We ran DFT-r2SCAN on CsCdF3 (space group P63/mmc) and found that its enthalpy of formation is -2.6 eV per atom.

We ran DFT-PBEsol on AlTh3Br3 (space group Pm-3m) and found that its enthalpy of formation is -0.7 eV per atom.

We ran r2SCAN+rVV10 on La2SnS (space group P63/mmc) and found that its enthalpy of formation is -1.5 eV per atom.

We ran DFT-PBEsol on LiZr3P4 (space group Cmmm) and found that its enthalpy of formation is -1.2 eV per atom.

We ran DFT-r2SCAN on KHgAs (space group P4/nmm) and found that its enthalpy of formation is -0.3 eV per atom.

We ran r2SCAN+rVV10 on CsCl-type ThBi and found that its enthalpy of formation is -0.7 eV per atom.

We ran DFT-r2SCAN on Na2TmHg2Tl3 (space group Cmcm) and found that its enthalpy of formation is -0.2 eV per atom.

When ThPt2Si2 (space group I4/mmm) is calculated with DFT-r2SCAN, the enthalpy of formation is -1.1 eV per atom.

We ran DFT-r2SCAN on Mn2Rh4SnGe (space group R-3m) and found that its enthalpy of formation is -0.6 eV per atom.

We ran DFT-r2SCAN on HoCuS2 (space group Pnma) and found that its enthalpy of formation is -1.6 eV per atom.

When SrPt2B2 (space group I4/mmm) is calculated with DFT-r2SCAN, the enthalpy of formation is -0.4 eV per atom.

We ran r2SCAN+rVV10 on Pt3SbTe2 (space group P-3m1) and found that its enthalpy of formation is -0.3 eV per atom.

We ran BEEF-vdW on KBa4Zn2Al3Bi (space group P-6m2) and found that its enthalpy of formation is -0.4 eV per atom.

We ran DFT-r2SCAN on LiMoO3 (space group R3c) and found that its enthalpy of formation is -2.2 eV per atom.

When Nb2O4(TeO3) (space group P2_12_12_1) is calculated with r2SCAN+D4, the enthalpy of formation is -2.3 eV per atom.

We ran DFT-r2SCAN on CsCuHF5 (space group Ama2) and found that its enthalpy of formation is -2.0 eV per atom.

We ran BEEF-vdW on ScAgGe (space group P6_3mc) and found that its enthalpy of formation is -0.4 eV per atom.

When LaBiAl2O6 (space group R3) is calculated with DFT-HSE06, the enthalpy of formation is -2.8 eV per atom.

We ran DFT-r2SCAN on Cs2RbAg3Sb2 (space group R-3m) and found that its enthalpy of formation is -0.4 eV per atom.

We ran DFT-r2SCAN on NaAu3S2 (space group R-3m) and found that its enthalpy of formation is -0.4 eV per atom.

We ran DFT-r2SCAN on HfTiRu2 (space group P4/mmm) and found that its enthalpy of formation is -0.8 eV per atom.

When Ba2AgPS (space group P63/mmc) is calculated with BEEF-vdW, the enthalpy of formation is -1.4 eV per atom.

When Rb2HfGe3O9 (space group P6_3/m) is calculated with DFT-r2SCAN, the enthalpy of formation is -2.3 eV per atom.

We ran DFT-r2SCAN on TcRh3 (space group R-3m) and found that its enthalpy of formation is -0.1 eV per atom.

When NaMoO2(PO4) (space group P2_1/c) is calculated with DFT-r2SCAN, the enthalpy of formation is -2.3 eV per atom.

When Cs2K2BeP2 (space group R-3m) is calculated with r2SCAN+rVV10, the enthalpy of formation is -0.5 eV per atom.

We ran DFT-PBEsol on LiBaAl3 (space group I4mm) and found that its enthalpy of formation is -0.1 eV per atom.

When Ba2CaLaSb3 (space group P213) is calculated with r2SCAN+rVV10, the enthalpy of formation is -1.3 eV per atom.

When LaReSi (space group P4/nmm) is calculated with DFT-r2SCAN, the enthalpy of formation is -0.4 eV per atom.

We ran r2SCAN+rVV10 on CaPtP (space group Pmc2_1) and found that its enthalpy of formation is -1.3 eV per atom.

We ran DFT-PBE on V3AsN (space group Cmcm) and found that its enthalpy of formation is -0.8 eV per atom.

When LiIn2 (space group P-3m1) is calculated with DFT-r2SCAN, the enthalpy of formation is -0.2 eV per atom.